First-principles data

## silicon dangling bond with two Si neighbors and one O neighbor, near the interface between Si(001) and Al2O3, 0.6 Å into the Si from interface 2, the lower (001) face of Si against Al2O3, total charge 0, reaction: Si• + HCl → Si-Cl + H
r²SCAN+rVV10 results
remark: one path at one site in one model; the released atom ends up bonded, not free; an end point may not be fully relaxed; more than one step, with one saddle converged; not checked against measurements
apparent reaction barrier measured from the isolated neutral dangling bond and gaseous HCl: 0.51 eV

## In dangling bond (back-bonded to two P and one O) near the Al2O3/In-terminated InP(001) interface, 0.5 Å into the InP from interface 1, the upper cation-terminated (001) face of InP against Al2O3, total charge 0, reaction: In• + HCl → In-Cl + H
r²SCAN+rVV10 results
remark: one path at one site in one model; the released atom ends up bonded, not free; a higher saddle may be missing; not checked against measurements
apparent reaction barrier measured from the isolated neutral dangling bond and gaseous HCl: 0.12 eV